Calculated properties

| crystal | symmetry | functional | remark | calculated band gap [eV] |
|---|---|---|---|---|
| CsLuZn3Se5 | R3m | DD-RSH-CAM with spin-orbit coupling | - | 2.93 |
| Ca2(BF4)3Cl | C2221 | r2SCAN meta-GGA | - | 6.36 |
| TiNi6Al | Fm-3m | r2SCAN meta-GGA | - | 0.00 |
| HfTi2O6 | P-31m | DD-r2SCANH with spin-orbit coupling | - | 4.68 |
| Na3Tm5Ag2Te10 | P-3m1 | HSEsol | 4f levels left out | 0.73 |
| HfSeS | P3m1 | DFT-LDA | - | 0.30 |
| AlCrO4H2 | P-3m1 | HSE06 hybrid DFT | - | 5.33 |
| Ca2BiVO6 | Cmc21 | r2SCAN+rVV10 | - | 3.16 |